DFT results

compound & space group & method & lattice strain on going from bulk to free-standing monolayer [%] & d_interlayer (bulk) [Å] & nearest atom-pair distance across the interlayer gap [Å] \\
\hline
Hf2SbSe2 & R-3m & r²SCAN+rVV10 & 0.0 & 9.61 & 3.78 \\
tetragonal MgBi2 & I4/mmm & r²SCAN+rVV10 & 1.8 & 6.00 & 3.87 \\